Computed values

LiFeZrSnO6 [R3]
functional: rigid-ion Morse (force field)
remark: not the ground state
bulk modulus: 158 GPa

CsKPdH$_{2}$ [I4mm]
functional: DFT-LDA
bulk modulus: 19 GPa